Calculated properties

Q: What does r2SCAN+rVV10 with HSE06 band edges give for Os(0001) on Ga2O3(100) (β-gallia structure)?
A: The electron barrier is 0.329 eV.

Q: What does r2SCAN+rVV10 give for ZrNi₃ (0001) (P6₃/mmc) grown on InSe (0001) (P-6m2) (remark: this method failed a lab check: work of separation)?
A: The work of separation is 1.31 J/m².

Q: What does r²SCAN give for a VZn electrode on a-Al₂O₃ (remark: a learned potential made the glass)?
A: The work function of the parted electrode is 3.99 eV and the unrelaxed work of separation is 1.12 J/m².

Q: What does r2SCAN+rVV10 with HSE06 band edges give for CoCr₂O₄ (100) (Fd-3m) deposited on Ga₂O₃ (100) (C2/m)?
A: The valence offset (film less substrate) is 0.855 eV and the conduction offset (film less substrate) is 0.540 eV.